Calculated properties

According to r2SCAN, Zn3CdSSe2Te (No. 1) has a V/N of 24.7 Å³ per atom.